r2SCAN predicts that cubic CeMgF6 (Fm-3m) has an ε_elec from r2SCAN of 2.10.